First-principles data

N2O on an a-SiO2 surface with an OH density of 4.1 nm⁻², undissociated, 0.69 molecules/nm²
functional: r2SCAN+rVV10
remark: one small patch, and a learned potential made the glass; the surface is metastable, as it has a lower form
surface deformation energy: 0.01 eV
adsorbate contribution to the deformation energy: 0.00 eV
interaction term of the adsorption energy, with adsorbate and surface in their deformed geometries: -0.40 eV
adsorption energy contribution from nonlocal vdW correlation: -0.15 eV
ZPE change on adsorption: 0.02 eV
top harmonic vibrational wavenumber of the adsorbate: 2371 cm^-1

SiBr4 on clean α-Al2O3(0001), undissociated, 0.73 molecules/nm²
functional: r2SCAN+rVV10
remark: at best metastable, as a reacted form is lower in r2SCAN+rVV10
surface deformation energy: 0.08 eV
adsorbate contribution to the deformation energy: 0.04 eV
interaction term of the adsorption energy, with adsorbate and surface in their deformed geometries: -0.93 eV
adsorption energy contribution from nonlocal vdW correlation: -0.43 eV
ZPE change on adsorption: 0.01 eV
top harmonic vibrational wavenumber of the adsorbate: 476 cm^-1